Simulation summary

HSE run on Sr2ZnP2 [Ibam], P on Zn's site (remark: further charges may be stable) finished: E(+3/+1) - E_VBM = 0.33 eV, E_CBM - E(+3/+1) = 1.07 eV, E(+1/0) - E_VBM = 0.82 eV, E_CBM - E(+1/0) = 0.57 eV, E(0/-1) - E_VBM = 0.87 eV, E_CBM - E(0/-1) = 0.53 eV
HSE run on Ca2ZrO4 [Pbam], V(Ca) (remark: further charges may be stable) finished: E(+2/0) - E_VBM = 0.86 eV, E_CBM - E(+2/0) = 4.61 eV, E(0/-2) - E_VBM = 0.94 eV, E_CBM - E(0/-2) = 4.53 eV